TaV₂Ga (space group P4/mmm, no. 123); DFT-r2SCAN; volume: 15.2 Å³ per atom